Crystal & Symmetry & Case & Method & Lowest optical-branch frequency at the BZ center (negative for an imaginary mode) [cm-1] \\
\hline
HgZnSe₂ & Cm & at 4 GPa & PET-MAD-S 1.6 (machine-learned potential) & 10.46 \\